First-principles data

According to the study of a defect (r2SCAN, against HSE06's band edges), interstitial Cu in MgTa2N3 (P63/mcm) has a mid-gap defect formation energy in the most favourable chemical-potential limit of 8.33 eV and an energy to form the interstitial from its elemental reservoir at a mid-gap Fermi level of 8.33 eV.
According to the study of a defect (r2SCAN+rVV10, against HSE06's band edges), an antimony dopant on a selenium site in hexagonal ordered W$_{0.25}$Mo$_{0.75}$Se$_2$ (No. 187) has a mid-gap defect formation energy in the most favourable chemical-potential limit of 0.70 eV.
At the the study of a defect (r2SCAN, against HSE06's band edges) level, an interstitial lithium atom in monoclinic Ir$_3$Si$_5$ (No. 14) shows a mid-gap defect formation energy in the most favourable chemical-potential limit of 0.26 eV and an energy to form the interstitial from its elemental reservoir at a mid-gap Fermi level of -0.27 eV.
At the the study of a defect (r2SCAN, against HSE06's band edges) level, Cd on In's site in wurtzite InP (P63mc) shows a mid-gap defect formation energy in the most favourable chemical-potential limit of 0.39 eV.
According to the study of a defect (r2SCAN, against HSE06's band edges, with one trapped carrier's self-interaction removed), an interstitial oxygen atom in tetragonal ordered AlSb$_{0.5}$P$_{0.5}$ (No. 122) has a mid-gap defect formation energy in the most favourable chemical-potential limit of 3.23 eV and an energy to form the interstitial from its elemental reservoir at a mid-gap Fermi level of -1.92 eV.
At the the study of a defect (r2SCAN, against HSE06's band edges) level, an interstitial selenium atom in triclinic ordered Hf$_{0.5}$Ti$_{0.5}$O$_2$ (No. 2) shows a mid-gap defect formation energy in the most favourable chemical-potential limit of 5.39 eV and an energy to form the interstitial from its elemental reservoir at a mid-gap Fermi level of 5.39 eV.
At the the study of a defect (r2SCAN, against HSE06's band edges) level, a silver dopant on a calcium site in monoclinic calcium pyroniobate shows a mid-gap defect formation energy in the most favourable chemical-potential limit of 1.40 eV.
According to the study of a defect (r2SCAN, against HSE06's band edges), an interstitial cobalt atom in tetragonal copper zinc tin sulphide (No. 121) has a mid-gap defect formation energy in the most favourable chemical-potential limit of 1.93 eV and an energy to form the interstitial from its elemental reservoir at a mid-gap Fermi level of 1.68 eV.
According to the study of a defect (r2SCAN+rVV10, against HSE06's band edges, with one trapped carrier's self-interaction removed), Ge on Se's site in Zn2TeSe (R3m) has a mid-gap defect formation energy in the most favourable chemical-potential limit of 1.59 eV and a formation energy of the defect on its preferred site (Fermi level at midgap, most favourable chemical potentials) of 1.59 eV.
At the the study of a defect (r2SCAN+rVV10, against HSE06's band edges) level, Bi on As's site in As4S5 (P21/m) shows a mid-gap defect formation energy in the most favourable chemical-potential limit of 0.48 eV.
At the the study of a defect (r2SCAN, against HSE06's band edges) level, an interstitial hydrogen atom in tetragonal ordered Ga$_{0.75}$Al$_{0.25}$P (No. 121) shows a mid-gap defect formation energy in the most favourable chemical-potential limit of 2.19 eV.
At the the study of a defect (r2SCAN, against HSE06's band edges) level, an arsenic dopant on a nitrogen site in aluminium nitride shows a mid-gap defect formation energy in the most favourable chemical-potential limit of 3.72 eV.
According to the study of a defect (r2SCAN+rVV10, against HSE06's band edges), an interstitial fluorine atom in monoclinic Hg$_2$ZnSe$_3$ (No. 9) has a mid-gap defect formation energy in the most favourable chemical-potential limit of 1.28 eV and an energy to form the interstitial from its elemental reservoir at a mid-gap Fermi level of -1.82 eV.
At the the study of a defect (r2SCAN+rVV10, against HSE06's band edges) level, an interstitial gold atom in tetragonal PbSnTe$_2$ (No. 123) shows a mid-gap defect formation energy in the most favourable chemical-potential limit of 0.97 eV and an energy to form the interstitial from its elemental reservoir at a mid-gap Fermi level of 0.95 eV.
At the the study of a defect (r2SCAN, against HSE06's band edges, with one trapped carrier's self-interaction removed) level, a zinc dopant on a thulium site in orthorhombic BaTm$_2$O$_4$ (No. 63) shows a mid-gap defect formation energy in the most favourable chemical-potential limit of 0.56 eV and a formation energy of the defect on its preferred site (Fermi level at midgap, most favourable chemical potentials) of 0.56 eV.
At the the study of a defect (r2SCAN, against HSE06's band edges, with one trapped carrier's self-interaction removed) level, a copper dopant on a tin site in tetragonal ordered MgSn$_{0.5}$Ge$_{0.5}$P$_2$ (No. 82) shows a mid-gap defect formation energy in the most favourable chemical-potential limit of 2.51 eV and a formation energy of the defect on its preferred site (Fermi level at midgap, most favourable chemical potentials) of 2.51 eV.